[PET-OMat-S (machine-learned potential)] Ta7In (Cmmm), 6 GPa: average volume per atom = 18 Å^3/atom